compound	space group	functional	theoretical band gap [eV]
HgZn2Be2S5	No. 36	DFT-HSE06	3.4
gudmundite (FeSbS)	-	r²SCAN+rVV10	0.9
NaAlGeSe4	I222	r²SCAN+rVV10	1.8
Rb2NaAsCl6	No. 225	DFT-HSE06	4.0
Zn5Ga16Sn3Sb24	No. 3	DFT-r2SCAN	0.0
Ba2Sr4Y3W6N18	No. 139	DFT-r2SCAN	0.0
NaAgF4	No. 36	DFT-HSE06	3.6
Zr5Ge2Bi2	No. 64	DFT-HSE06	0.0